DFT results

When Ge3SnSi2N8 in C2 is calculated with HSEsol (remark: doubtful: it includes the strain energy of another functional's geometry), the Ge3Si3N8–Ge3Sn3N8 mixing energy (C2 endmembers as reference) is 16.11 meV per atom.